{"compound": "atomic Br overlayer on the Hf-N co-terminated (100) face of HfN", "system": "slab cell with a surface area of 1.03 nm²", "method": "RPBE//rev-vdW-DF2", "remark": "not checked against measurements; lies above a mixture of thinner and denser layers in rev-vdW-DF2; the program warned about an electronic state", "adlayer formation energy per adsorbate at 6.8/nm², with gas-phase Br2 as the reference state [eV]": -2.21}
{"compound": "overlayer of F atoms on C49-TiSi2(021) (Si termination, a < c < b)", "system": "slab cell with a surface area of 1.36 nm²", "method": "r²SCAN+rVV10//rev-vdW-DF2", "remark": "not checked against measurements; the surface itself rearranges; at best metastable in rev-vdW-DF2; may be far too high, as forms that rebuild the surface were set aside", "adlayer formation energy per adsorbate at 22.1/nm², with gas-phase F2 as the reference state [eV]": -4.02}
{"compound": "an adlayer of acac on Si-terminated NiSi2(111)", "system": "1.54 nm² cell, acac: acetylacetonate", "method": "RPBE//rev-vdW-DF2", "remark": "not checked against measurements", "average formation energy ΔE_form per adsorbed species at 0.7 adsorbates/nm², with gaseous CH4, H2O and H2 as references [eV]": 5.87, "average formation energy ΔE_form per adsorbed species at 1.3 adsorbates/nm², with gaseous CH4, H2O and H2 as references [eV]": 5.92, "average formation energy ΔE_form per adsorbed species at 2.0 adsorbates/nm², with gaseous CH4, H2O and H2 as references [eV]": 5.97, "average formation energy ΔE_form per adsorbed species at 2.6 adsorbates/nm², with gaseous CH4, H2O and H2 as references [eV]": 6.10, "average formation energy ΔE_form per adsorbed species at 4.6 adsorbates/nm², with gaseous CH4, H2O and H2 as references [eV]": 6.68, "average formation energy ΔE_form per adsorbed species at 5.2 adsorbates/nm², with gaseous CH4, H2O and H2 as references [eV]": 7.11}
{"compound": "Ru(10-11) with an adlayer of O atoms", "system": "slab cell with a surface area of 0.93 nm²", "method": "r²SCAN+rVV10//rev-vdW-DF2", "adlayer formation energy per adsorbate at 1.1/nm², with gas-phase O2 as the reference state [eV]": -3.24, "adlayer formation energy per adsorbate at 4.3/nm², with gas-phase O2 as the reference state [eV]": -3.15, "adlayer formation energy per adsorbate at 7.6/nm², with gas-phase O2 as the reference state [eV]": -2.99, "adlayer formation energy per adsorbate at 9.7/nm², with gas-phase O2 as the reference state [eV]": -2.78, "adlayer formation energy per adsorbate at 11.9/nm², with gas-phase O2 as the reference state [eV]": -2.56, "adlayer formation energy per adsorbate at 15.1/nm², with gas-phase O2 as the reference state [eV]": -2.26}
{"compound": "atomic P adsorbed on Ni-terminated δ-Ni2Si(100) (axes b < a < c)", "system": "slab cell with a surface area of 1.05 nm²", "method": "r²SCAN+rVV10//rev-vdW-DF2", "remark": "not checked against measurements; at best metastable in rev-vdW-DF2", "E_form per adsorbate (mean, 17.2 nm⁻², reference states PH3(g), H2(g)) [eV]": -0.42}
{"compound": "cyclopentadienyl (Cp) adlayer on Pt(111)", "system": "slab cell with a surface area of 1.29 nm²", "method": "RPBE//rev-vdW-DF2", "remark": "not checked against measurements; at best metastable in rev-vdW-DF2; a forced packing, past saturation", "E_form per adsorbate (mean, 3.9 nm⁻², reference states CH4(g), H2(g)) [eV]": 7.22}
{"compound": "adlayer of TaCp on Si-terminated TaSi2(10-12)", "system": "slab cell with a surface area of 1.53 nm²", "method": "RPBE//rev-vdW-DF2", "remark": "not checked against measurements; the surface itself rearranges", "adlayer formation energy per adsorbate at 2.0/nm², with bulk Ta, gaseous CH4 and gaseous H2 as reference states [eV]": 5.02, "adlayer formation energy per adsorbate at 2.6/nm², with bulk Ta, gaseous CH4 and gaseous H2 as reference states [eV]": 5.26, "adlayer formation energy per adsorbate at 3.3/nm², with bulk Ta, gaseous CH4 and gaseous H2 as reference states [eV]": 5.63, "adlayer formation energy per adsorbate at 3.9/nm², with bulk Ta, gaseous CH4 and gaseous H2 as reference states [eV]": 6.08}
{"compound": "an adlayer of NH2 on Ir(211)", "system": "1.09 nm² cell", "method": "rev-vdW-DF2", "remark": "at best metastable in rev-vdW-DF2; lies above a mixture of thinner and denser layers in rev-vdW-DF2", "E_form per adsorbate (mean, 16.4 nm⁻², reference states NH3(g), H2(g)) [eV]": 0.42}
{"compound": "an adlayer of Me-amd on Al/Ni-terminated NiAl(110)", "system": "1.64 nm² cell, Me-amd: N,N'-dimethylacetamidinate", "method": "rev-vdW-DF2", "remark": "not checked against measurements", "average formation energy ΔE_form per adsorbed species at 0.6 adsorbates/nm², with gaseous CH4, NH3 and H2 as references [eV]": 3.16, "average formation energy ΔE_form per adsorbed species at 1.2 adsorbates/nm², with gaseous CH4, NH3 and H2 as references [eV]": 3.17, "average formation energy ΔE_form per adsorbed species at 1.8 adsorbates/nm², with gaseous CH4, NH3 and H2 as references [eV]": 3.20, "average formation energy ΔE_form per adsorbed species at 2.4 adsorbates/nm², with gaseous CH4, NH3 and H2 as references [eV]": 3.20, "average formation energy ΔE_form per adsorbed species at 3.0 adsorbates/nm², with gaseous CH4, NH3 and H2 as references [eV]": 3.26, "average formation energy ΔE_form per adsorbed species at 3.7 adsorbates/nm², with gaseous CH4, NH3 and H2 as references [eV]": 3.40}
{"compound": "an adlayer of OH on Si-terminated TiSi(210) (axes b < c < a)", "system": "0.97 nm² cell", "method": "optB88-vdW//rev-vdW-DF2", "remark": "not checked against measurements; the surface itself rearranges", "E_form per adsorbate (mean, 16.4 nm⁻², reference states H2O(g), H2(g)) [eV]": -0.97}
{"compound": "an adlayer of CoCp on Si-terminated CoSi2(111)", "system": "1.49 nm² cell", "method": "optB88-vdW//rev-vdW-DF2", "remark": "not checked against measurements", "adlayer formation energy per adsorbate at 4.7/nm², with bulk Co, gaseous CH4 and gaseous H2 as reference states [eV]": 5.53}
{"compound": "acac/Mo(110)", "system": "1.12 nm² cell, acac: acetylacetonate", "method": "rev-vdW-DF2", "remark": "not checked against measurements; a forced packing, past saturation", "average formation energy ΔE_form per adsorbed species at 4.5 adsorbates/nm², with gaseous CH4, H2O and H2 as references [eV]": 3.79}